Calculated properties

At the r2SCAN+rVV10 level, TlSe-type thallium monosulfide shows an electron density-of-states effective mass of 0.84 m_e, a conduction-band effective DOS at room temperature of 1.9e+19 per cm³, an energy difference between the first and second conduction bands of 1.18 eV, a hole mass of 0.54 m_e, a mdh* of 0.57 m_e and an effective density of states in the valence band at room temperature of 1.1e+19 per cm³. Experimentally, it has a hole mass of 0.11 m_e (tetragonal, density-of-states). According to DFT-r2SCAN, strontium metaborate [No. 60] has an electron density-of-states effective mass of 0.53 m_e, a conduction-band effective DOS at room temperature of 9.8e+18 per cm³, an energy difference between the first and second conduction bands of 0.59 eV, a hole mass of 3.4 m_e, a mdh* of 5.6 m_e and an effective density of states in the valence band at room temperature of 3.3e+20 per cm³. According to r2SCAN+U, ZnCo(PO4)(OH) [P-1] has an electron density-of-states effective mass of 7.5 m_e, a conduction-band effective DOS at room temperature of 5.2e+20 per cm³, a CB1–CB2 separation within the CBM spin channel of 0.04 eV, a hole mass of 9.6 m_e, a mdh* of 12 m_e and an effective density of states in the valence band at room temperature of 1e+21 per cm³. At the DFT-r2SCAN level, Hf3Y4O12 [No. 2] shows an electron density-of-states effective mass of 2.3 m_e, a conduction-band effective DOS at room temperature of 8.6e+19 per cm³, an energy difference between the first and second conduction bands of 0.14 eV, a hole mass of 7.9 m_e, a mdh* of 11 m_e and an effective density of states in the valence band at room temperature of 9e+20 per cm³. According to DFT-r2SCAN, Li6H4O [Cmcm] has an electron density-of-states effective mass of 2.3 m_e, a conduction-band effective DOS at room temperature of 8.8e+19 per cm³, an energy difference between the first and second conduction bands of 0.24 eV, a hole mass of 1.8 m_e, a mdh* of 11 m_e and an effective density of states in the valence band at room temperature of 9e+20 per cm³. According to r2SCAN+rVV10, Bi2YCs3S6 [No. 12] has an electron density-of-states effective mass of 0.78 m_e, a conduction-band effective DOS at room temperature of 1.7e+19 per cm³, an energy difference between the first and second conduction bands of 0.91 eV, a hole mass of 1.2 m_e, a mdh* of 3.1 m_e and an effective density of states in the valence band at room temperature of 1.4e+20 per cm³. At the DFT-r2SCAN level, Sr2N2Br [C2/c] shows an electron density-of-states effective mass of 2.5 m_e, a conduction-band effective DOS at room temperature of 1e+20 per cm³, a CB1–CB2 separation within the CBM spin channel of 0.06 eV, a hole mass of 4.5 m_e, a mdh* of 5.9 m_e and an effective density of states in the valence band at room temperature of 3.6e+20 per cm³. At the DFT-r2SCAN level, PtRb2FrO4 [No. 71] shows an electron density-of-states effective mass of 18 m_e, a conduction-band effective DOS at room temperature of 2e+21 per cm³, a CB1–CB2 separation within the CBM spin channel of 0.00 eV, a hole mass of 23 m_e, a mdh* of 18 m_e and an effective density of states in the valence band at room temperature of 1.9e+21 per cm³. At the r2SCAN+rVV10 level, C12H12CoN4O4 [No. 15] shows an electron density-of-states effective mass of 21 m_e, a conduction-band effective DOS at room temperature of 2.4e+21 per cm³, a CB1–CB2 separation within the CBM spin channel of 0.00 eV, a mdh* of 13 m_e, an effective density of states in the valence band at room temperature of 1.2e+21 per cm³ and a valence-band separation Ev1 − Ev2 within the VBM spin channel of 0.00 eV. According to DFT-r2SCAN, ScCdBaF7 [No. 63] has an electron density-of-states effective mass of 0.72 m_e, a conduction-band effective DOS at room temperature of 1.5e+19 per cm³, an energy difference between the first and second conduction bands of 0.81 eV, a hole mass of 9.0 m_e, a mdh* of 14 m_e and an effective density of states in the valence band at room temperature of 1.4e+21 per cm³. According to r2SCAN+U, VSn2Sr3O9 [No. 12] has an electron density-of-states effective mass of 6.4 m_e, a conduction-band effective DOS at room temperature of 4.1e+20 per cm³, a CB1–CB2 separation within the CBM spin channel of 0.04 eV, a hole mass of 12 m_e, a mdh* of 8.8 m_e and an effective density of states in the valence band at room temperature of 6.6e+20 per cm³. At the DFT-r2SCAN level, FeBi4S7 [No. 12] shows an electron density-of-states effective mass of 0.40 m_e, a conduction-band effective DOS at room temperature of 6.3e+18 per cm³, a CB1–CB2 separation within the CBM spin channel of 0.29 eV, a hole mass of 28 m_e, a mdh* of 14 m_e and an effective density of states in the valence band at room temperature of 1.4e+21 per cm³. At the r2SCAN+rVV10 level, Bi3Mg4Na [No. 166] shows an electron density-of-states effective mass of 0.074 m_e, a conduction-band effective DOS at room temperature of 5e+17 per cm³, an energy difference between the first and second conduction bands of 0.70 eV, a hole mass of 0.72 m_e, a mdh* of 1.3 m_e and an effective density of states in the valence band at room temperature of 3.6e+19 per cm³. According to r2SCAN+U+rVV10, FeMnTlCl5 [No. 2] has an electron density-of-states effective mass of 18 m_e, a conduction-band effective DOS at room temperature of 2e+21 per cm³, a CB1–CB2 separation within the CBM spin channel of 0.00 eV, a hole mass of 3.9 m_e, a mdh* of 2.9 m_e and an effective density of states in the valence band at room temperature of 1.3e+20 per cm³. According to r2SCAN+rVV10, AcKSeS [No. 160] has an electron density-of-states effective mass of 1.4 m_e, a conduction-band effective DOS at room temperature of 4.2e+19 per cm³, an energy difference between the first and second conduction bands of 1.98 eV, a hole mass of 1.7 m_e, a mdh* of 2.7 m_e and an effective density of states in the valence band at room temperature of 1.1e+20 per cm³. At the r2SCAN+U level, Fe4YBaO7 [No. 5] shows an electron density-of-states effective mass of 20 m_e, a conduction-band effective DOS at room temperature of 2.3e+21 per cm³, a CB1–CB2 separation within the CBM spin channel of 0.51 eV, a hole mass of 8.4 m_e, a mdh* of 7.3 m_e and an effective density of states in the valence band at room temperature of 4.9e+20 per cm³.